{"formula": "monoclinic ordered Hg₀.₄Mg₀.₆Se₀.₆Te₀.₄", "sg": "Cm", "xc": "LDA", "remark": "doubtful: it includes the strain energy of another functional's geometry", "enthalpy of formation [eV atom⁻¹]": -0.69}
{"formula": "cubic ordered Ta₀.₂₅Nb₀.₇₅Fe₃", "sg": "Im3̄m", "xc": "SevenNet-0 (machine-learned potential)", "enthalpy of formation [eV atom⁻¹]": -0.06}
{"formula": "HfVS2Se2", "sg": "Cm", "xc": "optPBE-vdW", "remark": "doubtful: it includes the strain energy of another functional's geometry", "enthalpy of formation [eV atom⁻¹]": -1.15}
{"formula": "Cs2InBr5", "sg": "P4/mmm", "xc": "LDA", "remark": "doubtful: it includes the strain energy of another functional's geometry", "enthalpy of formation [eV atom⁻¹]": -1.60}
{"formula": "cubic V₄Pd₃AuNi₁₆ intermetallic", "sg": "P4̄3m", "xc": "r2SCAN", "enthalpy of formation [eV atom⁻¹]": -0.08}
{"formula": "ZrRu2Si2", "sg": "I4/mmm", "xc": "r2SCAN", "enthalpy of formation [eV atom⁻¹]": -0.84}
{"formula": "hexagonal Hf₆GaBi₂ intermetallic", "sg": "P6̄2m", "xc": "HSE06", "remark": "doubtful: it includes the strain energy of another functional's geometry", "enthalpy of formation [eV atom⁻¹]": -0.37}
{"formula": "tetragonal ordered Mg₀.₂Cd₀.₈S", "sg": "I4̄m2", "xc": "PBEsol+D3(BJ)", "remark": "doubtful: it includes the strain energy of another functional's geometry", "enthalpy of formation [eV atom⁻¹]": -0.81}
{"formula": "orthorhombic V₅Sn intermetallic", "sg": "Cmmm", "xc": "TM", "remark": "doubtful: it includes the strain energy of another functional's geometry", "enthalpy of formation [eV atom⁻¹]": -0.11}
{"formula": "orthorhombic ordered TiMo₀.₅W₀.₅Ag₃Al₃", "sg": "Fmmm", "xc": "PBEsol", "enthalpy of formation [eV atom⁻¹]": 0.11}
{"formula": "monoclinic Sn₃ZnO₄ (tin zinc oxide)", "sg": "Pm", "xc": "MACE-MPA-0 (machine-learned potential)", "remark": "doubtful: it includes the strain energy of another functional's geometry", "enthalpy of formation [eV atom⁻¹]": -1.33}
{"formula": "tetragonal Sc₄Rh₃Cu intermetallic", "sg": "P4/mmm", "xc": "r2SCAN+SOC", "remark": "doubtful: it includes the strain energy of another functional's geometry", "enthalpy of formation [eV atom⁻¹]": -0.88}